Q: What does r²SCAN+U give for Mo₂O₃ (#61)?
A: The cell volume per atom is 12 A^3/atom.

Task: estimate the the study of adsorption in HSE06 (starting from r²SCAN+rVV10's structures) result for a (010)-oriented Al₃IrS₆ surface (#9) (slab: large).
Answer: E_ads(H) from HSE06 0.11 eV